We ran PBE on substitutional Au on the Pd site in cubic PdCs2F6 in Fm-3m (1 out of 4) and found that its total spin magnetic moment of the cell is 1 μB and its largest atomic spin magnetic moment is 0.394 μB.

When the (0001) surface plane of rhombohedral AlGaO3 in R-3 (4.5 Å thin film) is calculated with PBE+D3 (remark: doubtful: it includes the strain energy of another functional's geometry), the surface energy γ is 1.73 J m-2.

When orthorhombic MnNbP in Pnma is calculated with r2SCAN, the magnetic moment is 0.66 Bohr magnetons per atom.

We ran r2SCAN on the (010) surface plane of monoclinic Al3Ga2 in C2/m (8.8 Å thin film) and found that its workfunction is 4.01 eV.

When monoclinic Sn4Si3Ge5 in Cm is calculated with GFN1-xTB (tight binding), the polycrystalline longitudinal sound velocity is 4.568 km/s, the S-wave velocity of the polycrystalline material is 2.291 km/s and the Debye temperature derived from elastic moduli is 257.8 K.

When a neutral Ir monovacancy in orthorhombic AlIrCu in Pmmm (pure-element reservoirs, 24-atom supercell) is calculated with PET-MAD-S 1.6 (machine-learned potential), the defect formation energy is 2.21 eV.

We ran PBE on the (100) surface of theta-Al2Cu in I4/mcm (9.1 Å film) and found that its surface energy γ is 1.33 J m-2.

When a two-dimensional structure of monoclinic Hf3SSe5 in Cm (1-layer-thick film) is calculated with PBE+D3(BJ), the average distance from each atom to its closest neighbor is 2.627 angstrom, the z_max − z_min of the atomic positions is 3.215 angstrom, the unit cell dimension a is 3.718 angstrom and the b is 19.28 angstrom.

When the (11-20) surface plane of trigonal AlGaInSb3 in P3m1 (9.0 Å thin film) is calculated with LDA (remark: doubtful: it includes the strain energy of another functional's geometry), the surface energy γ is 0.60 J m-2.

When Li3InGa in R3m is calculated with PBEsol, the density of states N(E) averaged over approximately E_F ± 0.2 eV is 0.201 states/eV per atom.

We ran PBEsol on the (110) surface plane of tetragonal FeCrNb2 in P4/mmm (6.5 Å thin film) and found that its workfunction is 4.52 eV.

When the (001) surface plane of cubic nickel monoaluminide in P213 (11.6 Å thin film) is calculated with PBE, the surface energy γ is 1.77 J m-2.

We ran PBE on the (110) surface plane of chalcopyrite copper gallium diselenide (8.0 Å thin film) and found that its ionization potential (IP) is 5.15 eV.

We ran r2SCAN on the (100) surface of GeSi2C2Sn in I-4m2 (3.5 Å film) and found that its electron affinity χ is 3.60 eV.

We ran LDA on a neutral N vacancy (next to 6 Sc) in Sc4AlN5 in C2/m (30-atom cell, from the pure elements) (remark: doubtful: it includes the strain energy of another functional's geometry) and found that its defect formation energy is 4.31 eV.

When monoclinic Sn3Si4Ge7 in Cm is calculated with PBEsol, the unit cell dimension a is 17.77 angstrom, the b is 4.093 angstrom, the length of lattice vector c is 10.02 angstrom and the β (conventional cell) is 111.8 deg.